DFT results

(cyclopentadienyl)trimethoxohafnium adsorbed on a full inhibitor layer of acetic acid (bound by AcOH + NH2* → C2H3O2* + NH3; 4.3 per nm²) on a-Si3N4 slab terminated by NH2 (4.3 nm⁻²) and NH (4.3 nm⁻²) (A = 1.16 nm² per cell) was studied in ωB97M-V//r²SCAN+rVV10 (remark: not checked against measurements; one patch of a glass that a learned potential made; the slab has a lower form), where its molecular adsorption energy (negative if bound) equals -0.97 eV.
Tetrakis(dimethylamido)hafnium adsorbed on methylated a-SiO2 slab modeling SiOCH, bearing 2.8 Si-CH3 groups and 1.4 OH groups per nm² (A = 1.45 nm² per cell) was studied in HSE06-D3(BJ)//r²SCAN+rVV10 (remark: not checked against measurements; one patch of a glass that a learned potential made; the slab may have a lower form), where its molecular adsorption energy (negative if bound) equals -1.23 eV.